1. ScSe in P63/mmc, neutral Se vacancy (site 1 of 2), 32-atom cell: DFT (PBEsol) electronic DOS in a window of about ±0.4 eV centered on the Fermi energy 0.538 states/eV per atom
2. La9In3C2 in P-3m1, #164: DFT (PBEsol) electronic DOS in a window of about ±0.4 eV centered on the Fermi energy 0.847 states/eV per atom
3. Pd2CuAs in Fm-3m, #225, Ni at the Cu position, 1 of 8 replaced: HSE06 hybrid DFT electronic DOS in a window of about ±0.4 eV centered on the Fermi energy 0.332 states/eV per atom
4. CsRbF4 in Cmmm: DFT-LDA electronic DOS in a window of about ±0.4 eV centered on the Fermi energy 0.581 states/eV per atom, mixing enthalpy with respect to I4/mmm CsF2 and I4/mmm RbF2 6.398 meV per atom
5. Ni3C in R-3c, #167, Si at the C position, 1 of 8 replaced: r2SCAN meta-GGA electronic DOS in a window of about ±0.4 eV centered on the Fermi energy 0.573 states/eV per atom
6. Pd5AgSe in P4/mmm, Pt substituting for Pd (12-fold site), 1 in 20: DFT (PBEsol) electronic DOS in a window of about ±0.4 eV centered on the Fermi energy 0.571 states/eV per atom
7. TaWMo5 in I4mm, #107, neutral missing Mo atom (site 4 of 5), 35-atom simulation cell: r2SCAN+SOC electronic DOS in a window of about ±0.4 eV centered on the Fermi energy 0.553 states/eV per atom
8. W2TiMoTe8 in P-6m2, #187, neutral Ti-on-W antisite, 36-atom simulation cell: BEEF-vdW electronic DOS in a window of about ±0.4 eV centered on the Fermi energy 0.434 states/eV per atom
9. RuCo2NiAl4 in P4/mmm, #123, neutral N interstitial, 32-atom simulation cell: HSE06 hybrid DFT (remark: doubtful: the average over energy may be far from the value at the Fermi level itself, and can even change the other way) electronic DOS in a window of about ±0.4 eV centered on the Fermi energy 0.257 states/eV per atom
10. Y2Fe3Al in R-3m: DFT-LDA electronic DOS in a window of about ±0.4 eV centered on the Fermi energy 1.048 states/eV per atom, spin polarisation in the vicinity of the Fermi level -15.64 %, largest atomic spin magnetic moment 1.362 μ_B
11. MoP2 in Cmc21: DFT-LDA electronic DOS in a window of about ±0.4 eV centered on the Fermi energy 0.188 states/eV per atom
12. HfScNbB6 in P-6m2, #187: rSCAN electronic DOS in a window of about ±0.4 eV centered on the Fermi energy 0.110 states/eV per atom
13. La6TiNbBi10 in P-31m, #162: DFT (PBEsol) electronic DOS in a window of about ±0.4 eV centered on the Fermi energy 0.574 states/eV per atom, mixing enthalpy with respect to P63/mcm La3TiBi5 and P63/mcm La3NbBi5 -0.329 meV per atom
14. AlB2-type MgB2, Lu at the Mg position, 1 of 24 replaced: optB86b-vdW electronic DOS in a window of about ±0.4 eV centered on the Fermi energy 0.221 states/eV per atom
15. HfTiMo2N2 in Pm, neutral Hf-on-Ti antisite, 24-atom cell: r2SCAN+SOC electronic DOS in a window of about ±0.4 eV centered on the Fermi energy 0.421 states/eV per atom
16. Ti4CrGa3 in I4/mmm, V substituting for Ti, 1 in 16: WC electronic DOS in a window of about ±0.4 eV centered on the Fermi energy 0.760 states/eV per atom
17. Ca4AuAg2In in R-3m, Y substituting for Ca (14-fold site), 1 in 16: HSE03 electronic DOS in a window of about ±0.4 eV centered on the Fermi energy 0.500 states/eV per atom
18. Mo2WPt6Cu3 in Cmmm, #65: DFT (PBEsol) electronic DOS in a window of about ±0.4 eV centered on the Fermi energy 0.541 states/eV per atom
19. NbTi2C3 in P-3m1: DFT (PBEsol) electronic DOS in a window of about ±0.4 eV centered on the Fermi energy 0.271 states/eV per atom
20. Li3MnPt4Sn4 in P-43m: r2SCAN+rVV10 (remark: not the ground state) electronic DOS in a window of about ±0.4 eV centered on the Fermi energy 0.467 states/eV per atom, spin polarisation in the vicinity of the Fermi level -8.13 %, largest atomic spin magnetic moment 4.138 μ_B, mixing enthalpy with respect to F-43m LiPtSn and F-43m MnPtSn 1.756 meV per atom
21. MnP-type WP in Pnma, #62, Br at the P position, 1 of 16 replaced: HSE06 hybrid DFT electronic DOS in a window of about ±0.4 eV centered on the Fermi energy 0.369 states/eV per atom
22. Pt3Cu2In in C2/m, #12: r2SCAN meta-GGA electronic DOS in a window of about ±0.4 eV centered on the Fermi energy 0.372 states/eV per atom
23. TaWS4 in R3m, #160: HSE06+D3(BJ) electronic DOS in a window of about ±0.4 eV centered on the Fermi energy 0.288 states/eV per atom
24. LuLi2Ag3 in P-3m1, #164: r2SCAN+D3(BJ)+SOC electronic DOS in a window of about ±0.4 eV centered on the Fermi energy 0.456 states/eV per atom
25. rock-salt InSe, vanadium at the In position, doped with 6.25% vanadium: r2SCAN meta-GGA electronic DOS in a window of about ±0.4 eV centered on the Fermi energy 0.382 states/eV per atom, spin polarisation in the vicinity of the Fermi level -0.13 %, net spin magnetisation per cell 2.937 μ_B, largest atomic spin magnetic moment 2.563 μ_B
26. HfPtGa in P-62c, #190, Ta at the Hf position, 1 of 12 replaced: DFT (PBEsol) electronic DOS in a window of about ±0.4 eV centered on the Fermi energy 0.353 states/eV per atom
27. CaPtAl in Pbcm, #57: HSE12 electronic DOS in a window of about ±0.4 eV centered on the Fermi energy 0.323 states/eV per atom
28. PtSTe in C2/m, #12: HSE06+D3(BJ) electronic DOS in a window of about ±0.4 eV centered on the Fermi energy 0.173 states/eV per atom
29. Hf4NbCN4 in Cm, #8, neutral Nb-on-Hf antisite (site 4 of 4), 30-atom simulation cell: HSE06 hybrid DFT electronic DOS in a window of about ±0.4 eV centered on the Fermi energy 0.256 states/eV per atom
30. Mn2IrSi in F-43m, #216, Ge at the Si position, 1 of 8 replaced: mBEEF (remark: doubtful) electronic DOS in a window of about ±0.4 eV centered on the Fermi energy 0.499 states/eV per atom, spin polarisation in the vicinity of the Fermi level 98.33 %, net spin magnetisation per cell 24 μ_B, largest atomic spin magnetic moment 3.349 μ_B
31. ordered CaGa2.5Al1.5 in P-4m2, #115: r2SCAN meta-GGA electronic DOS in a window of about ±0.4 eV centered on the Fermi energy 0.225 states/eV per atom
32. Sc5SiSe3S in Cm, #8: AM05 electronic DOS in a window of about ±0.4 eV centered on the Fermi energy 0.469 states/eV per atom